With DFT-r2SCAN, we obtain for CuPtSc in Cmcm, No. 63 an electronic DOS at the Fermi energy of 0.41 per eV per atom.
With DFT-r2SCAN, we obtain for RuMgSi in I4mm, No. 107 an electronic DOS at the Fermi energy of 0.084 per eV per atom.
Calculations on HfY2As3 in I4/mmm, No. 139 with DFT-r2SCAN yield an electronic DOS at the Fermi energy of 0.26 per eV per atom.
With DFT-r2SCAN, we obtain for Y3VB7 in Cmcm an electronic DOS at the Fermi energy of 0.27 per eV per atom.